First-principles data

Q: What does LDA give for HfZrS2Se2 in P2/m, No. 10?
A: The cell volume per atom is 21.9 Å^3/atom.

Task: estimate the r2SCAN result for UBiTe in P4/nmm, No. 129.
Answer: cell volume per atom 31.1 Å^3/atom